{"compound": "Cs3Cl2Br", "space_group": "#187", "method": "PET-OMat-S (machine-learned potential)", "E_f [eV atom⁻¹]": -2.0}
{"compound": "HfPdCuIn", "space_group": "#216", "method": "MS2", "remark": "doubtful: it includes the strain energy of another functional's geometry", "E_f [eV atom⁻¹]": -0.5}